{"formula": "Sc₃Ni₂Si₃", "sg": "Cmcm, orthorhombic", "case": "crystal structure from r²SCAN, cell edges a, b, c in order of increasing length", "xc": "HSE06 + Boltzmann transport with a constant relaxation time", "remark": "the same calculation in r2SCAN missed its lab check on Hall coefficients for a constant mean free path", "weak-field ordinary Hall coefficient at 295 K with the magnetic field along the a axis [×10⁻¹⁰ m³/C]": -7.00, "low-field Hall coefficient R_0 for H ∥ b at T = 295 K [×10⁻¹⁰ m³/C]": 4.98, "ordinary Hall resistivity per unit field ρ_H/B at 295 K for weak B along c (negative for electron-like conduction) [×10⁻¹⁰ m³/C]": 10.3, "ordinary Hall coefficient R_0 in the weak-field limit at 295 K, averaged over directions (negative for electron-like carriers) [×10⁻¹⁰ m³/C]": 2.76}
{"formula": "Heusler Ni₂NbSn", "case": "relaxed using the r2SCAN functional", "xc": "HSE06 + Boltzmann transport with a constant mean free path", "remark": "the same calculation in r2SCAN missed its lab check; the lattice has imaginary phonons at 295 K in one or more functionals", "normal Hall coefficient at 295 K (low field, negative for n-type conduction) [×10⁻¹⁰ m³/C]": -2.42}
{"formula": "CsAuCl3", "sg": "Pm-3m", "case": "r2SCAN structure", "xc": "r2SCAN with spin–orbit coupling + Boltzmann transport with a constant mean free path", "remark": "the same calculation in r2SCAN missed its lab check; without dispersion, so weakly bound layers or chains may lie too far apart", "normal Hall coefficient at 295 K (low field, negative for n-type conduction) [×10⁻¹⁰ m³/C]": 4.98}
{"formula": "Hf₂Al", "sg": "I4/mcm, tetragonal", "case": "relaxed using the r2SCAN functional", "xc": "HSE06 + Boltzmann transport with a constant mean free path", "remark": "the same calculation in r2SCAN missed its lab check; so anisotropic that a polycrystal's value can lie far from the mean", "weak-field ordinary Hall coefficient at 295 K with the magnetic field along the a axis [×10⁻¹⁰ m³/C]": 0.223, "ordinary Hall resistivity per unit field ρ_H/B at 295 K for weak B along c (negative for electron-like conduction) [×10⁻¹⁰ m³/C]": 7.03, "ordinary Hall coefficient R_0 in the weak-field limit at 295 K, averaged over directions (negative for electron-like carriers) [×10⁻¹⁰ m³/C]": 2.49}
{"formula": "NaCl-type lutetium monotelluride", "case": "relaxed using the r2SCAN functional", "xc": "HSE06 + Boltzmann transport with a constant mean free path", "remark": "the same calculation in r2SCAN missed its lab check; without dispersion, so weakly bound layers or chains may lie too far apart; the lattice has imaginary phonons at 295 K in one or more functionals", "normal Hall coefficient at 295 K (low field, negative for n-type conduction) [×10⁻¹⁰ m³/C]": -2.61}
{"formula": "YRuGa₃", "sg": "Pm3̄m, cubic", "case": "relaxed using the r2SCAN functional", "xc": "HSE06 + Boltzmann transport with a constant relaxation time", "remark": "the same calculation in r2SCAN missed its lab check on Hall coefficients for a constant mean free path; the mean Hall coefficient's sign depends on the scattering that is assumed", "normal Hall coefficient at 295 K (low field, negative for n-type conduction) [×10⁻¹⁰ m³/C]": -0.902}
{"formula": "NbS", "sg": "P-6m2", "case": "r2SCAN structure", "xc": "HSE06 + Boltzmann transport with a constant mean free path", "remark": "the same calculation in r2SCAN missed its lab check", "weak-field ordinary Hall coefficient at 295 K with the magnetic field along the a axis [×10⁻¹⁰ m³/C]": -0.950, "ordinary Hall resistivity per unit field ρ_H/B at 295 K for weak B along c (negative for electron-like conduction) [×10⁻¹⁰ m³/C]": -1.27, "ordinary Hall coefficient R_0 in the weak-field limit at 295 K, averaged over directions (negative for electron-like carriers) [×10⁻¹⁰ m³/C]": -1.06}
{"formula": "NaCu₄Sb₂", "sg": "R3̄m, rhombohedral", "case": "relaxed using the r2SCAN functional", "xc": "HSE06 + Boltzmann transport with a constant mean free path", "remark": "the same calculation in r2SCAN missed its lab check; the mean Hall coefficient's sign depends on the scattering that is assumed; so anisotropic that a polycrystal's value can lie far from the mean; numerically unsure, as it hardly conducts in one direction", "weak-field ordinary Hall coefficient at 295 K with the magnetic field along the a axis [×10⁻¹⁰ m³/C]": 16.1, "ordinary Hall resistivity per unit field ρ_H/B at 295 K for weak B along c (negative for electron-like conduction) [×10⁻¹⁰ m³/C]": 5.79, "ordinary Hall coefficient R_0 in the weak-field limit at 295 K, averaged over directions (negative for electron-like carriers) [×10⁻¹⁰ m³/C]": 12.7}